Task: estimate the scalar-relativistic r2SCAN result for the Al–Al pair (neutral atoms, isolated) (lowest electronic state found, head-on collision, by centre-of-mass energy) (remark: not checked against measurements).
Answer: distance of closest approach r_0 at E = 1000 eV 0.3669 Å and distance of closest approach r_0 at E = 3000 eV 0.2256 Å